Within r2SCAN+D3(BJ), C14H14N4O6 (space group P-1) (uniaxial strain ε = +3% along [100]) is found to have a softest optical mode frequency at q = 0 (negative if unstable) of 45.38 1/cm.
Within PET-MAD-S 1.6 (machine-learned potential), La4SbAs2Te (space group P2/m) is found to have a shear modulus (VRH average) of 34.71 GPa, a Young's modulus (Voigt–Reuss–Hill average) of 85.89 GPa, a νH of 0.237, a speed of sound (longitudinal, polycrystalline) of 4.037 km/s, a transverse elastic wave velocity in the polycrystal of 2.369 km/s and a ΘD (elastic) of 246.2 K.